Calculated properties

gaseous Nb(tBu)Cl4, name: (tert-butyl)tetrachloroniobium by ωB97M-V without VV10//ωB97X-D3(BJ) (remark: not checked against measurements) => mean static electronic polarizability 23.1 Å³
gaseous LaCl3(py), name: trichloro(pyridine)lanthanum by ωB97M-V without VV10//ωB97X-D3(BJ) (remark: not checked against measurements) => mean static electronic polarizability 22.4 Å³